DFT results

Q: What does MEAM (force field) give for a CoFe3Ni3(100) slab (Imm2) (4.9 Å film)?
A: The surface energy per unit area is 2.2 J/m².

Task: estimate the PBE result for a 1T-iridium ditelluride(10-10) slab (13.6 Å film).
Answer: surface energy per unit area 0.7 J/m²

Q: What does PBE give for an Ag3Sb(100) slab (Pmmn) (4.8 Å film) (remark: doubtful: it includes the strain energy of another functional's geometry)?
A: The surface energy per unit area is 0.4 J/m².

Task: estimate the PBEsol result for the (001) surface of ZrGe2 (Cmcm) (7.5 Å film).
Answer: surface energy per unit area 1.4 J/m²